Calculated properties

rhombohedral Zn₂Hg₂CdS₅ (R3m) by DFT-PBEsol (remark: doubtful: the gap is so narrow that the bands may be inverted) -> directional harmonic mean hole mass ⟨1/mh*⟩⁻¹ 0.158 m_0
monoclinic C₂Cl₆Zn (P2₁/c), pressurized to 2 GPa by optPBE-vdW -> directional harmonic mean hole mass ⟨1/mh*⟩⁻¹ 1.754 m_0
monoclinic Pd₂TeSeO₆ (Cm), +1% axial strain in the [010] direction by mBEEF -> directional harmonic mean hole mass ⟨1/mh*⟩⁻¹ 2.393 m_0
K4InBrCl4 (Cm), +2.4% biaxial strain in the (001) plane, other dimensions held by DFT (r2SCAN) -> directional harmonic mean hole mass ⟨1/mh*⟩⁻¹ 1.083 m_0, strain energy 4.247 meV/atom, average of the two in-plane principal stresses (tension taken as positive) 0.957 GPa
monoclinic C₈H₈I₄ (P2₁/c), +3% axial strain in the [010] direction by DFT (r2SCAN) -> directional harmonic mean hole mass ⟨1/mh*⟩⁻¹ 1.384 m_0
SiCl2F3At (Cmce), at 0.5 GPa by r²SCAN+D3(BJ) -> directional harmonic mean hole mass ⟨1/mh*⟩⁻¹ 1.210 m_0
triclinic C₉H₇P₃ (P1̄), biaxially strained by +2% in the (001) plane, cell otherwise fixed by r²SCAN+D3(BJ) -> directional harmonic mean hole mass ⟨1/mh*⟩⁻¹ 2.318 m_0, strain energy 0.552 meV/atom, average of the two in-plane principal stresses (tension taken as positive) 0.343 GPa
trigonal H₈TiN₂F₆ (P3̄m1) by SG4 (remark: doubtful) -> directional harmonic mean hole mass ⟨1/mh*⟩⁻¹ 5.447 m_0